## 3R-CuFeO<sub>2</sub>
r2SCAN+rVV10 results
remark: the highest of several in any direction; with HSE06's ε∞
LO phonon frequency at Γ: 715 cm^-1

## K<sub>3</sub>GdF<sub>6</sub> (space group #14)
PBE+D3 results
remark: the highest of several in any direction
LO phonon frequency at Γ: 424 cm^-1

## β-Ag<sub>2</sub>MoO<sub>4</sub>
RPBE results
remark: the highest of several
LO phonon frequency at Γ: 819 cm^-1

## α-KHF2 (space group I4/mcm)
PBE0 results
remark: the highest of several in any direction
LO phonon frequency at Γ: 1697 cm^-1